Calculated properties

- monoclinic ReHg2Br8 [C2/m]: r2SCAN+rVV10 modulus of the Re atomic spin moment with SO coupling 1.83 μB
- NiPt3 [Pmm2]: r²SCAN main component V_zz of the EFG tensor at Ni 0.44 ×10²¹ V/m², asymmetry parameter of the electric field gradient at Ni 0.32, absolute value of the nuclear quadrupole coupling constant of nickel 1.71 MHz, highest pure quadrupole resonance frequency of nickel 0.870 MHz
- tetragonal InPt3La2Ge4 [P-4m2]: r²SCAN rigidity modulus 31.2 GPa, elastic modulus 86.1 GPa, elastic anisotropy (universal index) 0.43
- monoclinic AuRb6I2Br3 [C2/m], 197Au Mössbauer spectrum: r2SCAN+rVV10 Au Mössbauer ΔE_Q 0.19 mm/s, main component V_zz of the EFG tensor at Au 1.70 ×10²¹ V/m², asymmetry parameter of the electric field gradient at Au 0.69
- P63/mmc Hf(0001) on P3221 SiO2(10-10): r2SCAN+rVV10 interface dipole barrier 0.90 eV
- tetragonal Zn2Rh4VHf [P4/mmm]: r²SCAN elastic anisotropy (universal index) 1.2
- monoclinic MnHgIO6 [C2]: r²SCAN main component V_zz of the EFG tensor at Hg 8.62 ×10²¹ V/m², asymmetry parameter of the electric field gradient at Hg 0.63, absolute value of the nuclear quadrupole coupling constant of mercury 80.7 MHz, highest pure quadrupole resonance frequency of mercury 42.9 MHz, asymmetry parameter of the electric field gradient at Mn 0.60
- orthorhombic Al8Ir2Mn [Immm], 193Ir Mössbauer spectrum: r²SCAN Ir Mössbauer ΔE_Q -2.16 mm/s, main component V_zz of the EFG tensor at Ir -13.2 ×10²¹ V/m², asymmetry parameter of the electric field gradient at Ir 0.64
- Ba2Cu2ThS5 [C2/m]: r²SCAN h⁺ polaron eff. mass 1.7 m_0
- orthorhombic MgBaO2 [Cmcm], point defect Va(Mg): HSE06 (2+/3+) level relative to the valence band maximum 0.09 eV
- La2HfFe9 [R-3m]: r2SCAN + SOC hafnium orbital moment m_orb for S ∥ c -0.053 μB, local orbital moment on La for spin quantisation along the a axis -0.016 μB, local orbital moment on Hf for spin quantisation along the a axis -0.061 μB
- orthorhombic Pd3Ni2Fe3 [Pmmm]: r2SCAN + SOC nickel orbital moment m_orb for S ∥ c 0.055 μB
- orthorhombic RhNi14Ge [Amm2]: r2SCAN + SOC MAE density 0.42 MJ/m³, magnetic anisotropy energy (MAE) 0.031 meV per magnetic atom, magnetocrystalline anisotropy field μ₀H_A 1.6 T, magnetic hardness parameter κ 1.08, theoretical (BH)_max 89 kJ/m³
- triclinic Sm2ZnS2O14Te2 [P-1], at 300 kelvin: r²SCAN median MFP of heat-carrying phonons 21 nm, median lifetime of heat-carrying phonons 8.2 ps
- ZnAl4As4Se [R3m]: HSE06 + SOC ratio of a-axis electrical conductivity to relaxation time at 900 K without doping 2.5e-05 ×10¹⁸ per Ω m s, intrinsic electrical conductivity in the c direction divided by the relaxation time at 900 K 9.3e-06 ×10¹⁸ per Ω m s
- tetragonal Ga2CuAsTe2 [I-4m2]: GW (G₀W₀@r2SCAN) theoretical minimum direct band gap 0.97 eV, theoretical E_g (with SOC) 0.83 eV, theoretical E_g^dir (with SOC) 0.83 eV